First-principles data

According to DFT (PBEsol), TaN (tantalum mononitride) in P-62m (ε phase, uniaxial tension along [10-10], other stresses relaxed) (remark: not checked against measurements) has an engineering tensile strain at peak stress of 18.6 %.
According to r2SCAN+rVV10, HfS2 (hafnium disulphide) in P-3m1 (1T phase, [10-10] uniaxial tensile loading, remaining stresses relaxed to zero) (remark: not checked against measurements; in r2SCAN+rVV10 an instability sets in before the peak) has an engineering tensile strain at peak stress of 22.5 %.